Simulation summary

1. triclinic WVLi2O4 in P-1: r²SCAN lattice parameter along the a axis 2.774 angstrom, b-axis length 4.758 angstrom, unit-cell parameter c 5.463 angstrom, mass per unit volume 7.521 g cm⁻³, avg. NN distance rNN 2.035 angstrom, average distance between W and its 6 nearest neighbours 2.092 angstrom
2. cubic yttrium hexaboride in Pm-3m: DFT-LDA lattice parameter along the a axis 4.041 angstrom, mass per unit volume 3.869 g cm⁻³, avg. NN distance rNN 1.802 angstrom, minimum atomic pair distance r_min 1.608 angstrom [measured: a = 4.113 Å (cubic, CsCl type), density = 3.67 g/cm³ (CaB6 type)]